Calculated properties

crystal; functional; remark; energy difference between substitutional Ti and the most stable state of Ti there [eV]; ΔE(Ti_Ru–V_Ru) vs. the lowest-energy Ti configuration there [eV]
Ti diffusion along the (10-13)[1-210] symmetric tilt grain boundary in hcp Ru; DFT-r2SCAN; this method missed its lab check; 0.00; 1.88